Calculated properties

Formula	Symmetry	Method	Reflectivity for light of wavelength 450 nm [%]	Reflectivity for light of wavelength 550 nm [%]	Reflectivity for light of wavelength 633 nm [%]	Reflectivity for light of wavelength 650 nm [%]
cubic Co₂PtS₄	Fd3̄m	r2SCAN	51	50	50	50